First-principles data

PBE predicts that AlGa$_{5}$P$_{6}$ (space group No. 8) has a lattice parameter a of 6.742 Å, a lattice constant b of 11.68 Å, a length of lattice vector c of 6.742 Å, a calculated density of 3.726 g cm⁻³, an average nearest-neighbor distance ⟨d$_{NN}$⟩ of 2.382 Å and an angle between the a and c axes of the conventional cell of 109.5 deg.